Computed values

r2SCAN+rVV10 on rev-vdW-DF2 geometries predicts that an ordered monolayer of the sulfonic acid C18H38O3S (R-SO3H → RSO3* + ½ H2, R = octadecyl) on (0001) face of bare cobalt (3.81 molecules per square nanometre, with 1 in the computational cell) (remark: not checked against measurements) has a reaction energy per molecule relative to the uncoated surface and gas-phase molecules (negative = favorable) of -2.84 eV and a substrate workfunction (WF) before SAM deposition of 5.11 eV. rev-vdW-DF2 gives an ordered monolayer of the phosphonic acid C18H39O3P (R-PO(OH)2 → RPO3* + H2, R = octadecyl) on (100) face of bare copper (4.51 molecules per square nanometre, with 2 in the computational cell) (remark: not checked against measurements) a reaction energy per molecule relative to the uncoated surface and gas-phase molecules (negative = favorable) of -2.42 eV, an area-normalised energy of reaction between the uncoated substrate and the vapour (negative when exothermic) of -10.9 eV/nm² and a substrate workfunction (WF) before SAM deposition of 4.81 eV. optB88-vdW on rev-vdW-DF2 geometries gives an ordered monolayer of the alcohol C8H18O (R-OH → RO* + ½ H2, R = octyl) on bare Ru(0001) (4.54 molecules per nm², 2 per cell) (remark: not checked against measurements) a reaction energy per molecule relative to the uncoated surface and gas-phase molecules (negative = favorable) of -1.64 eV. r2SCAN+rVV10 on rev-vdW-DF2 geometries gives an ordered monolayer of the alkyne C20H38 (R-C≡CH → RCC* + ½ H2, R = octadecyl) on (110) face of bare tungsten (4.04 molecules per square nanometre, with 2 in the computational cell) (remark: not checked against measurements) a reaction energy per molecule relative to the uncoated surface and gas-phase molecules (negative = favorable) of -5.39 eV and a substrate workfunction (WF) before SAM deposition of 5.01 eV. rev-vdW-DF2 gives an ordered monolayer of the carboxylic acid C9H18O2 (R-COOH → RCOO* + H*, R = octyl, H* on a surface anion) on bare anatase TiO₂(101) slab (5.17 molecules per square nanometre, with 2 in the computational cell) (remark: not checked against measurements) a reaction energy per molecule relative to the uncoated surface and gas-phase molecules (negative = favorable) of -1.80 eV and an area-normalised energy of reaction between the uncoated substrate and the vapour (negative when exothermic) of -9.3 eV/nm². optB88-vdW on rev-vdW-DF2 geometries gives an ordered monolayer of the thiol C12H26S (R-SH → RS* + ½ H2, R = dodecyl) on bare Mo(110) (4.09 molecules per nm², 2 per cell) (remark: not checked against measurements) a reaction energy per molecule relative to the uncoated surface and gas-phase molecules (negative = favorable) of -3.74 eV. r2SCAN+rVV10 on rev-vdW-DF2 geometries predicts that an ordered monolayer of the phosphonic acid C8H19O3P (R-PO(OH)2 → RPO3H* + ½ H2, R = octyl) on (110) face of bare tantalum (3.72 molecules per square nanometre, with 2 in the computational cell) (remark: not checked against measurements) has a reaction energy per molecule relative to the uncoated surface and gas-phase molecules (negative = favorable) of -3.77 eV and a substrate workfunction (WF) before SAM deposition of 5.00 eV. optB88-vdW on rev-vdW-DF2 geometries gives an ordered monolayer of the sulfonic acid C8H18O3S (R-SO3H → RSO3* + H*, R = octyl, H* on a surface anion) on bare α-Al2O3(0001) (5.11 molecules per nm², 1 per cell) (remark: not checked against measurements) a reaction energy per molecule relative to the uncoated surface and gas-phase molecules (negative = favorable) of -3.43 eV. BEEF-vdW on rev-vdW-DF2 geometries predicts that an ordered monolayer of the amine C12H27N (R-NH2 → RNH2*, R = dodecyl) on pristine m-HfO₂(001) (3.79 molecules per square nanometre, with 1 in the computational cell) (remark: not checked against measurements) has a reaction energy per molecule relative to the uncoated surface and gas-phase molecules (negative = favorable) of -1.93 eV. BEEF-vdW on rev-vdW-DF2 geometries predicts that an ordered monolayer of the thiol C10H5F17S (R-SH → RS* + ½ H2, R = 1H,1H,2H,2H-perfluorodecyl) on (111) face of bare silver (2.78 molecules per square nanometre, with 1 in the computational cell) (remark: not checked against measurements; without the metal adatoms that real thiolates bind) has a reaction energy per molecule relative to the uncoated surface and gas-phase molecules (negative = favorable) of -1.16 eV. rev-vdW-DF2 predicts that an ordered monolayer of the thiol C2H6S (R-SH → RS* + ½ H2, R = ethyl) on clean TiN(100) surface (3.2 molecules per square nanometre, with 2 in the computational cell) (remark: not checked against measurements) has a reaction energy per molecule relative to the uncoated surface and gas-phase molecules (negative = favorable) of -1.25 eV, an area-normalised energy of reaction between the uncoated substrate and the vapour (negative when exothermic) of -4.0 eV/nm² and a substrate workfunction (WF) before SAM deposition of 3.18 eV. rev-vdW-DF2 gives an ordered monolayer of the thiol C2H6S (R-SH → RS* + H*, R = ethyl, H* on a surface anion) on bare monoclinic WO3(001) (1.84 molecules per nm², 1 per cell) (remark: not checked against measurements; protons moved, so the layer isn't quite the equation's product) a reaction energy per molecule relative to the uncoated surface and gas-phase molecules (negative = favorable) of -1.06 eV and an area-normalised energy of reaction between the uncoated substrate and the vapour (negative when exothermic) of -2.0 eV/nm². r2SCAN+rVV10 on rev-vdW-DF2 geometries predicts that an ordered monolayer of the phosphonic acid C6H6F9O3P (R-PO(OH)2 → RPO3H* + H*, R = 1H,1H,2H,2H-perfluorohexyl, H* on a surface anion) on clean Cu₂O(111) surface (2.15 molecules per square nanometre, with 2 in the computational cell) (remark: not checked against measurements; a non-stoichiometric surface may be more stable; a proton has passed between the heads, so the equation gives their average form; includes a rearrangement of the surface) has a reaction energy per molecule relative to the uncoated surface and gas-phase molecules (negative = favorable) of -3.05 eV. rev-vdW-DF2 predicts that an ordered monolayer of the thiol C12H26S (R-SH → RS* + H*, R = dodecyl, H* on a surface anion) on bare AlN(10-10) (3.24 molecules per nm², 1 per cell) (remark: not checked against measurements) has a reaction energy per molecule relative to the uncoated surface and gas-phase molecules (negative = favorable) of -3.95 eV and an area-normalised energy of reaction between the uncoated substrate and the vapour (negative when exothermic) of -12.8 eV/nm². r2SCAN+rVV10 on rev-vdW-DF2 geometries predicts that an ordered monolayer of the aminosilane C22H49NSi (O-H* + R-SiMe2(NMe2) → O-SiMe2R* + HNMe2, R = octadecyl) on hydroxylated α-cristobalite SiO₂(101) with 4.9 OH/nm² as single silanols (2.45 molecules per square nanometre, with 2 in the computational cell) (remark: not checked against measurements) has a reaction energy per molecule relative to the uncoated surface and gas-phase molecules (negative = favorable) of -2.09 eV. rev-vdW-DF2 predicts that an ordered monolayer of the alkyne C10H18 (Si-H* + R-C≡CH → Si-CH=CHR*, R = octyl) on H–Si(111) (one H on each surface Si) (3.91 molecules per square nanometre, with 2 in the computational cell) (remark: not checked against measurements) has a reaction energy per molecule relative to the uncoated surface and gas-phase molecules (negative = favorable) of -2.64 eV and an area-normalised energy of reaction between the uncoated substrate and the vapour (negative when exothermic) of -10.3 eV/nm².